Simulation summary

Formula; Symmetry; System; Functional; Result
bcc Fe; -; substitutional silver dopant (Ag(Fe)), 1 out of 32; r²SCAN; "D(E) averaged from about 0.4 eV below to about 0.4 eV above EF 0.707 states/eV per atom; spin polarization P close to the Fermi level -62.78 %; largest local spin magnetic moment μ_spin 2.770 μB"
Ba2Sr8Mg; P4/mmm; neutral Ba vacancy, 33-atom cell; r2SCAN+SOC; D(E) averaged from about 0.4 eV below to about 0.4 eV above EF 1.413 states/eV per atom
Al₅Rh₄Ir; P4/mmm, #123; neutral aluminum on the iridium site (Al(Ir)), 40-atom supercell; HSE12s; D(E) averaged from about 0.4 eV below to about 0.4 eV above EF 0.233 states/eV per atom
Ca6Pt5Au; Immm; neutral O interstitial, 24-atom cell; PBEsol; D(E) averaged from about 0.4 eV below to about 0.4 eV above EF 0.256 states/eV per atom
Sc₈CN₃S₃; R3̄m, #166; neutral sulfur on the carbon site (S(C)), 60-atom supercell; HSE06; D(E) averaged from about 0.4 eV below to about 0.4 eV above EF 0.287 states/eV per atom
CuPt₇Ca₂P₃; I4̄m2, #119; neutral platinum vacancy (V(Pt)) (site 2 of 4), 26-atom supercell; r²SCAN; D(E) averaged from about 0.4 eV below to about 0.4 eV above EF 0.427 states/eV per atom
Cu₄Y₃SiGe₃; Imm2, #44; -; r²SCAN; "D(E) averaged from about 0.4 eV below to about 0.4 eV above EF 0.220 states/eV per atom; excess enthalpy over a mechanical mixture of Immm Y₃Cu₄Si₄ and Immm Y₃Cu₄Ge₄ 2.395 meV/atom"
Ti2Sn; P63/mmc; W substituting for Sn, 1 in 12; HSE06; D(E) averaged from about 0.4 eV below to about 0.4 eV above EF 0.613 states/eV per atom
YPdAu4; R3m; Pt substituting for Pd, 25% Pt; HLE17; D(E) averaged from about 0.4 eV below to about 0.4 eV above EF 0.419 states/eV per atom
famatinite Cu3SbS4; I-42m; Zn substituting for Cu (site 2 of 2), 1 in 12; PBEsol; D(E) averaged from about 0.4 eV below to about 0.4 eV above EF 0.344 states/eV per atom
NbTiCAs; P3̄m1, #164; nitrogen atom occupying a carbon lattice site (N(C)) (next to 6 Nb), 1 out of 8; PBEsol; D(E) averaged from about 0.4 eV below to about 0.4 eV above EF 0.294 states/eV per atom
Nb; Im-3m; Rh substituting for Nb, 1 in 32; HSE12; D(E) averaged from about 0.4 eV below to about 0.4 eV above EF 1.014 states/eV per atom